First-principles data

## germanium (space group Fd-3m, no. 227), glide on (111) with slip vector 1/6[11-2], slip between the narrowly spaced planes (glide set), biaxial in-plane strain of +2%
DFT-r2SCAN results
magnitude of the slip vector: 2.364 Å

## platinum monosilicide (space group Pnma, no. 62), shear displacement by [010] across the (001) plane, slip between adjacent atomic layers 0.98 Å apart, cell setting with b < a < c
DFT-r2SCAN results
magnitude of the slip vector: 3.610 Å

## gallium monophosphide (space group F-43m, no. 216), glide on (111) with slip vector 1/6[11-2], glide set, p = 10×10²⁰ cm⁻³
DFT-r2SCAN results
magnitude of the slip vector: 2.226 Å

## beryllium selenide (space group F-43m, no. 216), glide on (111) with slip vector 1/2[1-10], glide-set plane
DFT-r2SCAN results
magnitude of the slip vector: 3.651 Å

## nickel disilicide (space group Fm-3m, no. 225), glide on (001) with slip vector 1/2[110], interplanar spacing 1.35 Å at the slip plane
DFT-r2SCAN results
magnitude of the slip vector: 3.809 Å

## Re (space group P63/mmc), slip by 1/3[2-1-10] on (0001)
DFT-r2SCAN results
magnitude of the slip vector: 2.759 Å

## magnesium monoxide (space group Fm-3m, no. 225), glide on (110) with slip vector 1/2[1-10], normal strain of −3% across the plane (negative = compressive), σ_⊥ held at the resulting value and its work included
DFT-r2SCAN results
magnitude of the slip vector: 2.973 Å

## AlN (space group P63mc), slip by 1/3[1-100] on (0001), in the glide set, under 2% compressive biaxial strain in the plane
DFT-r2SCAN results
magnitude of the slip vector: 1.758 Å

## SnO2 (space group P42/mnm), slip by [001] on (010), between atomic planes 0.92 Å apart
DFT-r2SCAN results
magnitude of the slip vector: 3.201 Å

## carborundum (space group P63mc, no. 186), glide on (0001) with slip vector 1/3[-1100], 4H, glide set, n-type, free-electron concentration 10×10²⁰ cm⁻³
DFT-r2SCAN results
magnitude of the slip vector: 1.777 Å

## indium metal (space group I4/mmm, no. 139), shear displacement by [010] across the (001) plane
DFT-r2SCAN results
magnitude of the slip vector: 3.235 Å

## carbon (space group Fd-3m, no. 227), glide on (111) with slip vector 1/2[1-10], shuffle set, p = 2×10²⁰ cm⁻³
DFT-r2SCAN results
magnitude of the slip vector: 2.517 Å

## cobalt disilicide (space group Fm-3m, no. 225), glide on (111) with slip vector 1/2[1-10], slip between atomic layers 1.54 Å apart, 3% compression along the plane normal, energies as enthalpies at fixed normal stress
DFT-r2SCAN results
magnitude of the slip vector: 3.759 Å

## indium monoarsenide (space group F-43m, no. 216), glide on (111) with slip vector 1/6[11-2], glide set, 3% compressive strain normal to the slip plane, including the work done against the constant normal stress
DFT-r2SCAN results
magnitude of the slip vector: 2.494 Å

## zinc(II) sulfide (space group F-43m, no. 216), glide on (111) with slip vector 1/6[11-2], glide set, p = 10×10²⁰ cm⁻³
DFT-r2SCAN results
magnitude of the slip vector: 2.201 Å

## PdCu (space group Pm-3m, no. 221), glide on (112) with slip vector 1/2[11-1]
DFT-r2SCAN results
magnitude of the slip vector: 2.581 Å

## titanium(IV) carbide (space group Fm-3m, no. 225), glide on (110) with slip vector 1/2[1-10]
DFT-r2SCAN results
magnitude of the slip vector: 3.060 Å

## GaAs (space group P63mc), slip by 1/3[-12-10] on (10-10), between atomic planes 2.31 Å apart
DFT-r2SCAN results
magnitude of the slip vector: 3.994 Å

## gallium mononitride (space group P63mc, no. 186), glide on (10-10) with slip vector 1/3[-12-10], slip between the closely spaced atomic planes, d = 0.92 Å
DFT-r2SCAN results
magnitude of the slip vector: 3.184 Å

## nickel monoaluminide (space group Pm-3m, no. 221), shear displacement by [001] across the (110) plane, stretched by 3% perpendicular to the plane, with the work term for that constant stress included
DFT-r2SCAN results
magnitude of the slip vector: 2.864 Å

## aluminium arsenide (space group F-43m, no. 216), glide on (001) with slip vector 1/2[110], interplanar spacing 1.42 Å at the slip plane
DFT-r2SCAN results
magnitude of the slip vector: 4.016 Å

## elemental silicon (space group Fd-3m, no. 227), glide on (110) with slip vector 1/2[1-10]
DFT-r2SCAN results
magnitude of the slip vector: 3.850 Å

## CaF2 (space group Fm-3m), slip by 1/2[1-10] on (111), between atomic planes 0.79 Å apart, between its closer planes
DFT-r2SCAN results
magnitude of the slip vector: 3.846 Å

## ZnSe (space group F-43m), slip by 1/6[11-2] on (111), in the glide set, beside an intrinsic fault, as in twinning
DFT-r2SCAN results
magnitude of the slip vector: 2.313 Å